Simulation summary

At the BEEF-vdW on rev-vdW-DF2 geometries level, an ordered monolayer of the thiol C2H6S (R-SH → RS* + ½ H2, R = ethyl) on bare Cu(111) surface (4.55 molecules per square nanometre, with 1 in the computational cell) (remark: not checked against measurements) shows a work function Φ of the uncoated substrate of 4.98 eV.